DFT-r2SCAN run on In2Sn2Au in C222, As dopant on an In site (site 2 of 2), doped with 8.33% arsenic finished: electronic density of states near the Fermi level (within about 0.4 eV) = 0.389 states/eV per atom
DFT-PBE run on InGaNAs in Pm finished: electronic density of states near the Fermi level (within about 0.4 eV) = 0.114 states/eV per atom, ΔH_mix relative to In2NAs (Pmn21) and Ga2NAs (Pmn21) = 6.143 meV/atom